First-principles data

Compound	Space group	Case	Method	Remark	Result	expt.
Ca2ZnO2Br2	C2/m	-	r2SCAN	-	volume 19.5 Å³ per atom	-
PbTi2O5	Pmmn	at 6 GPa	TPSSh	-	calculated smallest direct gap 2.872 eV	-
Gd3Ag2Al	P4/mmm	-	r2SCAN	-	density of states within about 0.4 eV of the Fermi level 0.753 states/eV per atom; spin polarisation near the Fermi level 23.55 %; largest spin moment on one atom 7.369 μB	-
Ta2Li	P21/m	on the lattice of Ta2Cu	HSE06	-	calculated band gap 0.00 eV	-
Zr3Ti3Sn2Si	P-62m	-	r2SCAN	-	formation energy -0.69 eV per atom	-
ScZr4Cu	P4/mmm	-	r2SCAN	-	formation energy -0.04 eV per atom	-
Hf2Ir2BiSb	P-4m2	-	optB88-vdW	-	volume 22.1 Å³ per atom	-
AgAuSn4	P4/mmm	-	GAM	-	volume 27.9 Å³ per atom	-
Hg5SeTe4	Imm2	-	PBEsol	without LO-TO splitting	highest zone-center phonon frequency 160 cm⁻¹	-
delta′-NbN	-	+1.6% uniaxial strain along [0001]	HSE06	without LO-TO splitting	highest zone-center phonon frequency 677 cm⁻¹	-
ilmenite-type MnNiO3	-	-2% biaxial strain in the (0001) plane	vdW-DF-cx	-	largest spin moment on one atom 2.355 μB	unstrained MnNiO3 (R-3): ordered moment 2.2 μB (for Mn, neutron diffraction)
LiHfPtGa	F-43m	-	DD-RSH-CAM	-	calculated smallest direct gap 2.320 eV	-
Sr2PbO4-type Cd2SnO4	-	+2.4% biaxial strain in the (100) plane, other dimensions held	AK13	-	calculated band gap 1.56 eV	-
TlTaF6	R-3	-	HSE06	-	calculated band gap 6.44 eV	-
Sn4S7Se	R3m	at 4.5 GPa	sX-LDA	-	calculated smallest direct gap 1.277 eV	-
GaB4N4P	R3m	-	r2SCAN	-	lowest optical phonon at the zone centre (negative if imaginary) 140.0 cm⁻¹	-
Ca2CdTe3	P-3m1	on the lattice of Ca2MgTe3	DD-r2SCANH	-	calculated band gap 2.17 eV	-
Hf2AlSi2	Immm	-0.8% biaxial strain in the (010) plane	PET-MAD-S 1.6 (machine-learned potential)	-	volume 16.3 Å³ per atom	-
Cu3Zn	P63/mmc	-	LDA	-	volume 11.4 Å³ per atom	-
HfNi4Au	F-43m	-	PBEsol+DMFT	-	largest lasting moment of a d shell in the paramagnet 0.104 μB; largest instantaneous moment of a d shell 1.014 μB; mass enhancement of the quasiparticles 1.555	-
WSi5C6	P3m1	-	PBEsol	-	volume 10.7 Å³ per atom	-
B2NP	P-4m2	-3% biaxial strain in the (110) plane	r2SCAN	-	lattice constant a 2.880 Å; lattice constant c 7.919 Å; density 3.371 g/cm³; mean distance to the nearest neighbour 1.724 Å; shortest distance from B to its first shell of neighbours 1.650 Å; longest distance from B to its first shell of neighbours 1.860 Å	-
GaAlN2	Cm	-	PBEsol	without LO-TO splitting	highest zone-center phonon frequency 703 cm⁻¹	-
Sc6AlSn	P4/mmm	-	SCAN	-	density of states within about 0.2 eV of the Fermi level 1.710 states/eV per atom	-